| Formula | Symmetry | Case | Theory | Remark | Result |
|---|---|---|---|---|---|
| (11-20)-oriented NiPdCo4 surface | P-6m2 | 5.1 Å thick | BEEF-vdW | doubtful | degree of spin polarisation around E_F -77.56 % |
| Mg4Pd3In | P4/mmm | Ag substituting for Mg, 1 in 16 | LDA | - | average DOS within approximately ±0.4 eV of the Fermi level 0.326 states/eV per atom |
| TiGeTe4 | Cmc21 | 2D sheet, layer number N = 1 | LDA | - | valence band maximum below the vacuum level 4.82 eV |
| BeCd2SeTe2 | Imm2 | (100) surface, 8.4 Å film | HSEsol | - | valence band maximum below the vacuum level 5.72 eV |
| ZnRe2O8 | P-3m1 | sheet, 2 layers | HSE03 | - | calculated band-gap energy 5.13 eV |
| Ge7Si4C | Cm | neutral Ge vacancy (site 4 of 7), 36-atom cell | GFN1-xTB (tight binding) | - | average DOS within approximately ±0.4 eV of the Fermi level 0.249 states/eV per atom |
| (100)-oriented BiSr4Te2Br surface | I4/mmm | 6.6 Å thick | HISS+SOC | - | calculated band-gap energy 1.81 eV |
| VCr | Fd-3m | (111) surface, 6.6 Å film | PBEsol | - | γ_surf 3.61 J/m² |